Simulation summary

LAK ΔSCF on r2SCAN geometries run on a-InGaZnO4 (low density, 5.53 g/cc), Ga atom (neighbours O at 1.76, 1.86, 1.90 and 2.13 Å; nearest metal Zn at 2.76 Å; 2.57 Å from the defect) at an O vacancy (charge +2; the missing O was bonded to 1 In and 2 Ga; nearest metals In at 2.1 Å, Ga at 2.6 Å, Ga at 2.6 Å, In at 3.3 Å and Zn at 3.4 Å) (remark: not checked against measurements; a learned potential made the glass; without the cell's charged background, about 0.2 eV higher per unit of positive charge) finished: Ga 2p BE shift vs. mean Ga BE of the defect-free film = 0.89 eV
r2SCAN ΔSCF run on amorphous mixed oxide of indium, gallium and zinc in the atomic proportions 2:1:2, Ga atom (neighbours O at 1.84, 1.87 and 1.87 Å; H at 1.57 Å; nearest metal In at 3.01 Å; 1.57 Å from the defect) at an O vacancy holding one H (charge +1; as H on metal; the missing O was bonded to 2 Ga and 1 Zn; nearest metals Ga at 1.8 Å, Zn at 2.1 Å, Ga at 2.3 Å, Zn at 2.9 Å and In at 3.2 Å) (remark: not checked against measurements; a learned potential made the glass; without the cell's charged background, about 0.2 eV higher per unit of positive charge) finished: Ga 2p BE shift vs. mean Ga BE of the defect-free film = 0.14 eV
PBEsol ΔSCF on HSE06 geometries run on amorphous HfO2/amorphous InGa3Zn2O8 heterostructure, Ga atom (bonded to 4 O at 1.83 to 1.95 Å; 2.5 Å from the defect's centre; 5.1 Å into the amorphous InGa3Zn2O8 from the interface) at an O vacancy (charge 0; 4.1 Å into the amorphous InGa3Zn2O8 from the interface) in a stack (remark: atoms' shifts narrowly missed their lab check; one small model of the interface; includes a wider rearrangement of the stack) finished: defect-induced shift in the Ga 2p binding energy of the same atom = 0.15 eV, initial-state contribution to the Ga 2p core-level shift relative to the same atom without the defect = 0.30 eV, final-state component of the Ga 2p CLS vs. the same atom in the defect-free cell = -0.15 eV
r2SCAN ΔSCF run on amorphous mixed oxide of indium, gallium and zinc in the atomic proportions 1:2:1, Ga atom (neighbours O at 1.88, 1.93, 1.96 and 2.02 Å; H at 1.60 Å; nearest metal Ga at 2.80 Å; 1.6 Å from the defect) at an O vacancy holding one H (charge -1; as H on metal; the missing O was bonded to 1 In and 2 Ga; nearest metals In at 1.6 Å, Ga at 1.7 Å, Ga at 2.0 Å, Zn at 3.4 Å and In at 3.8 Å) (remark: not checked against measurements; a learned potential made the glass; metals trap two of the electrons, and in HSE06 such forms are almost never as stable as charge +1; without the cell's charged background, about 0.2 eV higher per unit of positive charge) finished: Ga 2p BE shift vs. mean Ga BE of the defect-free film = -0.43 eV
HSE06 ΔSCF on r2SCAN geometries run on amorphous mixed oxide of indium, gallium and zinc in the atomic proportions 4:1:1, Ga atom (with a share of the trapped electrons; neighbours O at 1.94, 1.95, 1.97 and 2.19 Å; nearest metal In at 2.81 Å; 1.69 Å from the defect) at an O vacancy holding one H (charge -1; as H on metal; the missing O was bonded to 3 In and 1 Zn; nearest metals Ga at 1.7 Å, In at 1.7 Å, In at 2.5 Å, In at 2.9 Å and Zn at 3.2 Å) (remark: not checked against measurements; a learned potential made the glass; metals trap two of the electrons, and in HSE06 such forms are almost never as stable as charge +1; without the cell's charged background, about 0.2 eV higher per unit of positive charge) finished: Ga 2p BE shift vs. mean Ga BE of the defect-free film = -0.44 eV
r2SCAN ΔSCF run on a-InGaO (In:Ga = 1:2), Ga atom (neighbours O at 1.87, 1.88 and 1.92 Å; H at 1.54 Å; nearest metal In at 2.93 Å; 1.54 Å from the defect) at an O vacancy holding two H (charge 0; as two H on metals; the missing O was bonded to 1 In and 2 Ga; nearest metals Ga at 1.9 Å, In at 2.4 Å, In at 3.1 Å, Ga at 3.3 Å and Ga at 3.4 Å) (remark: not checked against measurements; a learned potential made the glass; includes a lasting rearrangement of the glass) finished: Ga 2p BE shift vs. mean Ga BE of the defect-free film = -0.33 eV
r2SCAN ΔSCF run on amorphous mixed oxide of indium, gallium and zinc in the atomic proportions 2:3:1, Ga atom (with a share of the trapped electrons; neighbours O at 1.89, 1.90 and 1.93 Å; nearest metal In at 2.60 Å; 2.55 Å from the defect) at interstitial H (charge -1; as a hydroxyl; nearest metals Ga at 2.5 Å, In at 2.5 Å, Ga at 2.6 Å, Ga at 3.0 Å and Ga at 3.0 Å) (remark: not checked against measurements; a learned potential made the glass; it may ionize in a larger cell; metals trap two of the electrons, and in HSE06 such forms are almost never as stable as charge +1; without the cell's charged background, about 0.2 eV higher per unit of positive charge) finished: Ga 2p BE shift vs. mean Ga BE of the defect-free film = -0.74 eV
HSE06 ΔSCF on r2SCAN geometries run on a-GaZnO (Ga:Zn = 1:2), Ga atom (neighbours O at 1.83, 1.83, 1.84 and 1.88 Å; nearest metal Zn at 3.06 Å; 2.4 Å from the defect) at interstitial H (charge +1; as a hydroxyl; nearest metals Ga at 2.4 Å, Zn at 2.5 Å, Zn at 2.5 Å, Zn at 2.6 Å and Zn at 2.8 Å) (remark: not checked against measurements; a learned potential made the glass; includes a lasting rearrangement of the glass; without the cell's charged background, about 0.2 eV higher per unit of positive charge) finished: Ga 2p BE shift vs. mean Ga BE of the defect-free film = 0.47 eV
PBEsol ΔSCF on HSE06 geometries run on SiO2/GaN (polar faces), Ga atom (bonded to 4 N at 1.94 to 1.97 Å; 3.4 Å from the defect's centre; 3.9 Å into the GaN from the interface at the N face (000-1) of GaN) at interstitial H (charge +1; 5.2 Å into the GaN from the interface at the N face (000-1) of GaN) in a stack (remark: atoms' shifts narrowly missed their lab check; one small model of the interface) finished: Ga 2p CLS vs. the mean BE in the defect-free GaN interior = 0.40 eV, ΔE_init(Ga 2p) relative to the mean binding energy inside defect-free GaN = 0.39 eV, screening part of ΔBE(Ga 2p) vs. avg. BE inside defect-free GaN = 0.01 eV
r2SCAN ΔSCF on HSE06 geometries run on fully strained In0.5Ga0.5As epilayer on InP(001), Ga atom (bonded to 4 As at 2.48 Å; 2.2 Å into the In0.5Ga0.5As from the interface) in a stack (remark: atoms' shifts narrowly missed their lab check; one small model of the interface; the alloy is an ordered stand-in) finished: EB − ⟨EB⟩ for Ga 2p (average taken inside the In0.5Ga0.5As) = 0.01 eV
HSE06 ΔSCF on r2SCAN geometries run on β-Ga2O3 in #12, C_O–Cl_O, charge +1, on the O site with 3 Ga at 1.84 to 1.94 Å, atom: Ga with 4 O at 1.93 to 2.32 Å, 1 C at 1.95 Å and 1 Cl at 2.42 Å, 1.9 Å from the defect (remark: such values missed their lab check, which had only other elements) finished: ΔEB(Ga 2p) relative to the same site in the perfect lattice = 0.14 eV, Ga 2p XPS chemical shift vs. the mean of all gallium sites in the defect-free crystal = 0.09 eV
LAK ΔSCF on r2SCAN geometries run on amorphous mixed oxide of indium, gallium and zinc in the atomic proportions 1:3:2, Ga atom (with a share of the trapped electrons; neighbours O at 1.84, 1.89 and 1.91 Å; nearest metal In at 2.70 Å; 1.37 Å from the defect) at an O vacancy holding one H (charge -1; as H on metal; the missing O was bonded to 3 Ga; nearest metals Ga at 1.4 Å, In at 2.1 Å, Zn at 2.4 Å, Ga at 3.3 Å and Ga at 3.4 Å) (remark: not checked against measurements; a learned potential made the glass; metals trap two of the electrons, and in HSE06 such forms are almost never as stable as charge +1; without the cell's charged background, about 0.2 eV higher per unit of positive charge) finished: Ga 2p BE shift vs. mean Ga BE of the defect-free film = -0.67 eV
LAK ΔSCF on r2SCAN geometries run on amorphous Ga-Zn oxide (Ga:Zn = 5:1), Ga atom (with a share of the trapped electrons; neighbours O at 1.86, 1.88 and 1.93 Å; nearest metal Ga at 2.45 Å; 1.53 Å from the defect) at an O vacancy (charge 0; the missing O was bonded to 3 Ga; nearest metals Ga at 1.5 Å, Ga at 1.9 Å, Ga at 2.5 Å, Ga at 3.1 Å and Ga at 3.5 Å) (remark: not checked against measurements; a learned potential made the glass) finished: Ga 2p BE shift vs. mean Ga BE of the defect-free film = -0.65 eV
r2SCAN ΔSCF on HSE06 geometries run on amorphous Al2O3 film on a β-Ga2O3(-201) substrate, Ga atom (bonded to 4 O at 1.83 to 1.92 Å; 0.4 Å into the β-Ga2O3 from the interface) in a stack (remark: atoms' shifts narrowly missed their lab check; one small model of the interface; the glass has partly ordered) finished: Ga 2p binding energy shift with respect to the average peak position within the β-Ga2O3 = 0.26 eV
HSE06 ΔSCF on r2SCAN geometries run on amorphous In-Ga oxide (In:Ga = 1:5), Ga atom (neighbours O at 1.88, 1.88 and 1.90 Å; H at 1.53 Å; nearest metal Ga at 2.93 Å; 1.53 Å from the defect) at interstitial H (charge -1; as H on metal; nearest metals Ga at 1.5 Å, Ga at 2.8 Å, Ga at 3.1 Å, Ga at 3.3 Å and In at 3.4 Å) (remark: not checked against measurements; a learned potential made the glass; usually not the lowest form at this charge; without the cell's charged background, about 0.2 eV higher per unit of positive charge) finished: Ga 2p BE shift vs. mean Ga BE of the defect-free film = -0.68 eV
r2SCAN ΔSCF run on a-InGaO (In:Ga = 3:1), Ga atom (neighbours O at 1.86, 1.89 and 1.89 Å; H at 1.53 Å; nearest metal In at 3.00 Å; 1.53 Å from the defect) at an O vacancy holding two H (charge 0; as two H on metals; the missing O was bonded to 1 In and 2 Ga; nearest metals Ga at 1.8 Å, In at 2.2 Å, Ga at 2.5 Å, Ga at 2.9 Å and Ga at 3.5 Å) (remark: not checked against measurements; a learned potential made the glass) finished: Ga 2p BE shift vs. mean Ga BE of the defect-free film = -0.73 eV
PBEsol ΔSCF on r2SCAN geometries run on wurtzite GaN in P63mc, vacancy of N next to interstitial H, charge 0, atom: Ga with 1 H at 1.67 Å and 3 N at 1.92 to 1.93 Å, 1.7 Å from the defect (remark: such values missed their lab check, which had only other elements) finished: Ga 2p core-electron binding energy shift (ΔCEBE) relative to the pristine lattice = 0.28 eV
r2SCAN ΔSCF run on amorphous mixed oxide of indium, gallium and zinc in the atomic proportions 2:1:1, Ga atom (neighbours O at 1.83, 1.84 and 1.90 Å; H at 1.64 Å; nearest metal Zn at 2.84 Å; 1.64 Å from the defect) at an O vacancy holding two H (charge +2; as one H on metal and a hydroxyl; the missing O was bonded to 2 Ga and 1 Zn; nearest metals Ga at 1.8 Å, Ga at 1.9 Å, Zn at 2.1 Å, Ga at 2.5 Å and Ga at 3.7 Å) (remark: not checked against measurements; a learned potential made the glass; without the cell's charged background, about 0.2 eV higher per unit of positive charge) finished: Ga 2p BE shift vs. mean Ga BE of the defect-free film = 0.35 eV
HSE06 ΔSCF on r2SCAN geometries run on a-InGaO (In:Ga = 1:1), Ga atom (with a share of the trapped electrons; neighbours O at 1.84, 1.94 and 2.07 Å; nearest metal Ga at 2.45 Å; 1.44 Å from the defect) at an O vacancy (charge 0; the missing O was bonded to 1 In and 2 Ga; nearest metals Ga at 1.4 Å, Ga at 1.6 Å, In at 2.6 Å, In at 3.8 Å and In at 3.9 Å) (remark: not checked against measurements; a learned potential made the glass) finished: Ga 2p BE shift vs. mean Ga BE of the defect-free film = -0.18 eV
r2SCAN ΔSCF run on cubic GaAs, Li_Ga defect, charge -2, atom: Ga with 4 As at 2.40 to 2.48 Å, 4.0 Å from the defect (remark: such values missed their lab check, which had only other elements; one k-point can split like atoms by about 0.3 eV) finished: Ga 2p core-electron binding energy shift (ΔCEBE) relative to the pristine lattice = -0.55 eV, initial-state component of the gallium 2p XPS chemical shift, referenced to the defect-free host = -0.55 eV, final-state relaxation contribution to the Ga 2p BE shift from the perfect-lattice value = 0.00 eV
r2SCAN ΔSCF run on CuAu-I ordered InGaAs2 in #115, Y_Ga defect, In and Ga in alternate (001) planes (the real alloy is mostly random), charge 0, atom: Ga with 4 As at 2.43 to 2.49 Å, 4.3 Å from the defect (remark: such values missed their lab check, which had only other elements; one k-point can split like atoms by about 0.3 eV) finished: Ga 2p core-electron binding energy shift (ΔCEBE) relative to the pristine lattice = -0.03 eV, initial-state component of the gallium 2p XPS chemical shift, referenced to the defect-free host = -0.02 eV, final-state relaxation contribution to the Ga 2p BE shift from the perfect-lattice value = -0.01 eV
HSE06 ΔSCF on r2SCAN geometries run on amorphous Ga-Zn oxide (Ga:Zn = 1:5), Ga atom (neighbours O at 1.80, 1.83, 1.85 and 1.86 Å; nearest metal Zn at 2.76 Å), defect-free, quenched sample 1 (remark: not checked against measurements; a learned potential made the glass) finished: Ga 2p BE shift vs. mean Ga BE of the defect-free film = -0.31 eV
r2SCAN ΔSCF run on amorphous mixed oxide of indium, gallium and zinc in the atomic proportions 2:2:1, Ga atom (neighbours O at 1.80, 1.81, 1.93 and 1.99 Å; nearest metal Zn at 2.96 Å; 2.63 Å from the defect) at interstitial H (charge +1; as a hydroxyl; nearest metals In at 2.6 Å, Ga at 2.6 Å, In at 2.7 Å, Ga at 2.7 Å and Ga at 3.0 Å) (remark: not checked against measurements; a learned potential made the glass; without the cell's charged background, about 0.2 eV higher per unit of positive charge) finished: Ga 2p BE shift vs. mean Ga BE of the defect-free film = 0.94 eV
r2SCAN ΔSCF on HSE06 geometries run on fully strained Al0.25Ga0.75N epilayer on GaN(0001), Ga atom (bonded to 4 N at 1.89 to 2.32 Å and 1 H at 1.94 Å; bonded to the added H; 6.0 Å into the Al0.25Ga0.75N from the interface at the Ga face (0001) of GaN) at interstitial H (charge +1; 4.9 Å into the Al0.25Ga0.75N from the interface at the N face (000-1) of GaN) in a stack (remark: atoms' shifts narrowly missed their lab check; one small model of the interface; the alloy is an ordered stand-in; includes this model's interface dipole) finished: Ga 2p CLS vs. the mean BE in the defect-free GaN interior = 1.17 eV